reactant complex of the gas-phase ligand exchange Ir(Me-amd)(CO)2 + Al(CH3)3 → Ir(CH3)(CO)2 + Al(Me-amd)(CH3)2, singlet; Me-amd: N,N'-dimethylacetamidinate by ωB97M-V//ωB97X-D3(BJ) (remark: not checked against measurements) => relative enthalpy at 298 K (vs. separated reactants) -93.1 kJ mol⁻¹
amorphous Ga-Zn-O with Ga:Zn = 2:1, Ga atom (with a share of the trapped electrons; neighbours O at 1.87, 1.90 and 1.96 Å; nearest metal Zn at 2.71 Å; 2.79 Å from the defect) at interstitial H (charge -1; as a hydroxyl; nearest metals Zn at 2.3 Å, Ga at 2.4 Å, Ga at 2.5 Å, Ga at 2.7 Å and Ga at 2.8 Å) by LAK ΔSCF on r2SCAN geometries (remark: not checked against measurements; a learned potential made the glass; metals trap two of the electrons; includes a lasting rearrangement of the glass; without the cell's charged background, about 0.2 eV higher per unit of positive charge) => core-electron binding energy shift ΔCEBE of Ga 2p from the Ga mean in the defect-free film -0.24 eV
cubic tungsten mononitride (Pm3̄m, no. 221), Cd hopping between interstitial positions by optB86b-vdW on r2SCAN geometries (remark: not checked against measurements) => migration barrier in all three dimensions 4.68 eV, highest saddle-point energy along the Cd diffusion path relative to bulk Cd 9.15 eV, energy cost of the true interstitial over the most stable form, where it replaces a host atom on its site 0.39 eV, E_m for the direct interstitial mechanism, solute never residing on a host site 4.30 eV
Ge–Si bond scission in aqueous Ge(OH)₃-SiH₃, a molecular model of SiGe, by H2O with the aid of H₃PO₄, with 3 extra water molecules treated explicitly, 1 mol L⁻¹ etchant, direct pathway involving no adduct by ωB97M-V/C-PCM//B3LYP-D4 (remark: this method missed its lab check; the change with temperature is unreliable; ωB97M-V's barriers for Ge and SiGe are far above those from measured etch rates) => log₁₀(k_TST/s⁻¹) per bond (80 °C, [etchant] = 1 M) -17.1, log₁₀(k_TST/s⁻¹) per bond (160 °C, [etchant] = 1 M) -13.4
amorphous In-Zn-O with In:Zn = 1:2, Zn atom (neighbours O at 2.02, 2.06, 2.08 and 2.31 Å; H at 1.65 Å; nearest metal Zn at 3.02 Å; 1.65 Å from the defect) at interstitial H (charge -1; as H on metal; nearest metals Zn at 1.7 Å, Zn at 1.8 Å, In at 2.9 Å, Zn at 3.0 Å and Zn at 3.2 Å) by HSE06 ΔSCF on r2SCAN geometries (remark: not checked against measurements; a learned potential made the glass; usually not the lowest form at this charge; without the cell's charged background, about 0.2 eV higher per unit of positive charge) => core-electron binding energy shift ΔCEBE of Zn 2p from the Zn mean in the defect-free film -0.03 eV
diamond cubic Si (Fd-3m), Ga on Si's site next to interstitial Cr, charge +1, spin 2, about Cs symmetry, nucleus: Si with 4 Si at 2.33 to 2.36 Å, 4.85 Å from the atom with the most spin, mean of 2 alike by r2SCAN on HSE06 geometries (remark: the isotropic part lacks core polarization) => Fermi-contact hyperfine coupling a for silicon-29 -6.32 MHz, ²⁹Si anisotropic HFCC A_aniso (A∥ = A_iso + 2A_aniso) -0.40 MHz
Mo(110), with half a layer of O in threefold hollows (2×1), then modified (added F: 7.2 per nm²), recoil ejection of MoO from the surface, kick along the outward normal to the group MoO as a whole with ligands that it shared with its neighbours, which has 10 Mo-Mo, 1 Mo-F, 1 Mo-O and 2 O-Mo bonds to the surface and whose Mo lies 1.42 Å below the highest atom, 1.12 nm² cell at 0 K by r2SCAN+rVV10 on r2SCAN geometries (remark: the same calculation in r2SCAN missed its lab check on differences between elements' cohesive energies) => unrelaxed binding energy of MoO (cost of removal as a neutral unit, all atoms fixed) 11.29 eV
(101) surface of α-cristobalite SiO₂ with 4.9 Q³ silanols per nm², reaction O-Al(OMe)2* + H2O → O-Al(OH)(OMe)* + MeOH (co-reactant's ligand exchange; following O-H* + Al(OMe)3 → O-Al(OMe)2* + MeOH; the grafted Al is bonded to one O and one OH of the surface), 1.63 nm² surface cell by transition-state theory on HSE06-D3(BJ)//r2SCAN+rVV10 (remark: r2SCAN+rVV10 missed its lab check on barriers; the products lie above the transition state) => base-10 logarithm of the forward reaction rate constant (s⁻¹) from the adsorbed complex at 100 °C 8.2, base-10 logarithm of the forward reaction rate constant (s⁻¹) from the adsorbed complex at 200 °C 9.0, base-10 logarithm of the forward reaction rate constant (s⁻¹) from the adsorbed complex at 300 °C 9.5, base-10 logarithm of the forward reaction rate constant (s⁻¹) from the adsorbed complex at 400 °C 9.8